Simulation summary

Q: What does PET-OMat-S (machine-learned potential) give for CuPPtTe2 (space group Cmc21, no. 36) (biaxial ε∥ = +1%, (100) plane)?
A: The average volume per atom is 22 Å³ per atom.

Q: What does r2SCAN give for In3Ga4BSb8 (space group P3m1) (+2.4% uniaxial strain along [11-20])?
A: The average volume per atom is 30 Å³ per atom.

Task: estimate the TM result for MoN2Nb (space group P-6m2, no. 187).
Answer: average volume per atom 10 Å³ per atom

Task: estimate the r2SCAN+D3(BJ) result for AuSTeY (space group R-3m, no. 166).
Answer: average volume per atom 26 Å³ per atom

Q: What does r2SCAN give for Ba3Pd2Cd2 (space group Immm)?
A: The average volume per atom is 33 Å³ per atom.

Q: What does SevenNet-l3i5 (machine-learned potential) give for Sr4CuAuAs2 (space group P4/mmm) (P4/mmm order with 67% unlike pairs)?
A: The average volume per atom is 28 Å³ per atom.

Q: What does GFN1-xTB (tight binding) give for SnSi4 (space group I-4m2) (-2% biaxial strain in the (001) plane)?
A: The average volume per atom is 23 Å³ per atom.

Q: What does MACE-MPA-0 (machine-learned potential) give for Sn6SSeTe4 (space group P-3m1)?
A: The average volume per atom is 30 Å³ per atom.

Task: estimate the MACE-MPA-0 (machine-learned potential) result for NbW8 (space group I4/mmm).
Answer: average volume per atom 16 Å³ per atom

Task: estimate the PBEsol+D3(BJ) result for PdSb2Sc (space group P4/nmm, no. 129).
Answer: average volume per atom 20 Å³ per atom

Q: What does PBEsol give for F4HNa5 (space group C2/m, no. 12) (biaxial ε∥ = +0.5%, (010) plane)?
A: The average volume per atom is 13 Å³ per atom.

Task: estimate the HSE06+D3(BJ) result for C3H3IN2O3 (space group P21/m, no. 11) (at a pressure of 3 GPa).
Answer: average volume per atom 11 Å³ per atom